HSE06+MBD-FI (on r2SCAN+rVV10's structures, with its gain from restacking) run on hafnium sulfide (HfS2) in P63/mmc, scheme: MBD-FI, parts: layers finished: E_exf (HSE06+MBD-FI) = 14.9 meV/Å²